DFT results

Compound, System, Method, Remark, ⁹¹Zr quadrupole coupling constant C_Q [MHz]
baddeleyite (ZrO₂), "complex of substitutional C on the O site and an O vacancy, charge -1, spin 1/2, on the O site with 4 Zr at a mean 2.21 Å and the O site with 3 Zr at a mean 2.09 Å, about C1 symmetry, nucleus: Zr with 6 O at 2.04 to 2.28 Å, with the most spin", DD-PBE0 on HSE06 geometries, not checked against measurements, -50.1